{"compound": "(0001) face of ruthenium with atomic oxygen adsorbed in one of every four hcp hollows (2×2 periodicity)", "system": "reaction Ru(EtCp)2 → C14H17Ru* + H* (by C-H scission, on the surface's metal atoms; Ru(EtCp)2 = bis(ethylcyclopentadienyl)ruthenium), surface cell area 1.01 nm²", "method": "r²SCAN+rVV10", "C-H distance at the transition state (a bond that the reaction breaks) [Å]": 1.66, "lower bound on the transition state's imaginary frequency [cm-1]": 771, "zero-point correction to the transition-state energy (relative to the separated reactants) [eV]": -0.22}
{"compound": "pristine Mo(110)", "system": "reaction MoO2(acac)2 → C10H13MoO6* + H* (by C-H scission; MoO2(acac)2 = bis(acetylacetonato)dioxomolybdenum), surface cell area 1.54 nm²", "method": "r²SCAN+rVV10", "remark": "other bonds change too", "C-H distance at the transition state (a bond that the reaction breaks) [Å]": 1.47, "lower bound on the transition state's imaginary frequency [cm-1]": 970, "zero-point correction to the transition-state energy (relative to the separated reactants) [eV]": -0.18}
{"compound": "pristine Cu(111)", "system": "reaction CF3C2H4SH → C3H4F3S* + H* (by C-H scission), surface cell area 0.88 nm²", "method": "r²SCAN+rVV10", "C-H distance at the transition state (a bond that the reaction breaks) [Å]": 1.69, "lower bound on the transition state's imaginary frequency [cm-1]": 1035}
{"compound": "bare W(110)", "system": "reaction HfCpCl3 → C5H4Cl3Hf* + H* (by C-H scission; HfCpCl3 = trichloro(cyclopentadienyl)hafnium), 1.13 nm² cell", "method": "r²SCAN+rVV10", "C-H distance at the transition state (a bond that the reaction breaks) [Å]": 1.53, "lower bound on the transition state's imaginary frequency [cm-1]": 933}